First-principles data

zinc-blende GeSi [F-43m], Ru on Si's site, ordered model, neutral / r2SCAN / displacement of Ru from the lattice site 0.00 Å
wurtzite AlN [P63mc], Ru on Al's site, charge +1 / r2SCAN / displacement of Ru from the lattice site 0.17 Å